{"formula": "4H-silicon carbide", "case": "Si-site Ti adjacent to C-site F, 4H polytype, charge 0, spin 1/2, on the hexagonal site of Si and the quasi-cubic site of C, about Cs symmetry, nucleus: Ti with 3 C at 1.99 to 2.08 Å and 1 F at 2.02 Å, part of the defect and with the most spin", "xc": "PBEsol on HSE06 geometries", "remark": "transition-metal guests' couplings missed their lab check; the orbital term is left out, and may be large", "A_dip(⁴⁷Ti) (A∥ = A_iso + 2A_dip) [MHz]": 8.17}
{"formula": "ordered Hf0.5Zr0.5O2", "sg": "No. 7", "case": "Hf-site Y adjacent to Hf-site Ti, polar orthorhombic phase, Hf and Zr in alternate (001) planes, charge 0, spin 1/2, about C1 symmetry, nucleus: Ti with 7 O at 1.87 to 2.35 Å, part of the defect, 2.14 Å from the atom with the most spin", "xc": "r2SCAN on HSE06 geometries", "remark": "transition-metal guests' couplings missed their lab check; a lower, rearranged state exists; the orbital term is left out, and may be large; in a test radical the isotropic part was over 25% off the all-electron value", "A_dip(⁴⁷Ti) (A∥ = A_iso + 2A_dip) [MHz]": -0.18}